Within a mean-field microkinetic model on r2SCAN+rVV10//rev-vdW-DF2 (worse than guessing on published processes), thermal ALD of Pt on Pt(111) from Pt(CH2CHCH2)2, then HCOOH (doses: 10 Pa for 2 s then 100 Pa for 10 s, with 5 s purges) (remark: this model missed its lab check; the precursor already loosens a ligand as it lands; the model has no sink for the precursor's carbon, so any that stays limits growth; self-limited growth; growth that counts as self-limited may still rise with the dose) is found to have a net Pt GPC at 400 °C of 7.5 atoms/nm².